crystal	symmetry	method	result
C5H3AgO3	P21/c	r2SCAN+rVV10 shifted to the HSE06 gap	static refractive index n(0) 1.84; optical permittivity ε_opt 3.37; index of refraction at 589 nm 1.88; long-wavelength Δn 0.209; Δn(589 nm) 0.223; V_d 25
Sr2MnMoO6	I4/m	r2SCAN+U shifted to the HSE06 gap	static refractive index n(0) 2.30; optical permittivity ε_opt 5.29; index of refraction at 589 nm 2.61; long-wavelength Δn 0.072; Δn(589 nm) 0.260; direct absorption onset at α = 1 μm⁻¹ 2.08 eV
Ba2GdBiO6	C2/m	r2SCAN shifted to the HSE06 gap	static refractive index n(0) 2.05; optical permittivity ε_opt 4.21; index of refraction at 589 nm 2.11; long-wavelength Δn 0.018; Δn(589 nm) 0.020; V_d 23
Rb2GdGaSi4O12	C2/c	r2SCAN shifted to the HSE06 gap	static refractive index n(0) 1.58; optical permittivity ε_opt 2.51; index of refraction at 589 nm 1.60; long-wavelength Δn 0.010; Δn(589 nm) 0.010; V_d 67
CsKPtBi2	Pmma	r2SCAN+rVV10 shifted to the HSE06 gap	static refractive index n(0) 3.84; optical permittivity ε_opt 14.8; index of refraction at 589 nm 2.76; long-wavelength Δn 1.732; Δn(589 nm) 0.705; direct absorption onset at α = 1 μm⁻¹ 0.56 eV
Cs2BaUSe4	P2/m	r2SCAN+rVV10 shifted to the HSE06 gap	static refractive index n(0) 2.11; optical permittivity ε_opt 4.47; index of refraction at 589 nm 2.22; long-wavelength Δn 0.115; Δn(589 nm) 0.163; direct absorption onset at α = 1 μm⁻¹ 2.58 eV
double perovskite K2LiScF6	-	r2SCAN shifted to the HSE06 gap	static refractive index n(0) 1.45; optical permittivity ε_opt 2.11; index of refraction at 589 nm 1.46; V_d 99; direct absorption onset at α = 1 μm⁻¹ 9.55 eV; calculated energy difference ΔE (absorption onset minus band gap) 0.07 eV
BaAg2SnSe4	Ama2	r2SCAN+rVV10 shifted to the HSE06 gap	static refractive index n(0) 2.62; optical permittivity ε_opt 6.89; index of refraction at 589 nm 3.09; long-wavelength Δn 0.224; Δn(589 nm) 0.512; direct absorption onset at α = 1 μm⁻¹ 1.94 eV